DFT results

[PBEsol] ordered Cd0.8Hg0.2Se0.2Te0.8(0 1 0) surface (space group Imm2), 11.4 Å slab: CBM depth below vacuum = 4.4 eV